Calculated properties

At the r2SCAN+rVV10 level, a surface In atom (bonded to 4 O, and to Cl of the adsorbate; 1.2 Å below the adsorbate-free surface's top heavy atom) beside intact adsorbed HfCl4 on bare amorphous InGaZnO4 (coverage 0.86 per nm²) (remark: one small patch, and a learned potential made the glass) shows a shortest bond length In-O of 1.97 Å, a longest bond length In-O of 2.32 Å and a bond length In-Cl (to the adsorbate) of 2.58 Å.